Computed values

DFT (r2SCAN) run on MnRh2Ti (Fm-3m) finished: magnetic moment = 1.2 μB/atom
DFT (PBEsol) run on Sr2Rh (Fm-3m) finished: formation energy = -0.1 eV/atom